Simulation summary

Compound  Case  Theory  Remark  ⁷¹Ga NMR quadrupolar coupling parameter C_Q [MHz]
amorphous InGaZnO4 with a low mass density of 5.24 g cm⁻³  Ga atom (bonded to 4 O; 3.85 Å from the defect) at an O vacancy (charge +2; the missing O was bonded to 2 In and 2 Zn; nearest metals Zn at 2.3 Å, In at 2.5 Å, Zn at 3.1 Å, Ga at 3.3 Å and In at 3.3 Å)  HSE06 on r²SCAN geometries  such values missed their lab check; a learned potential made the glass  16.3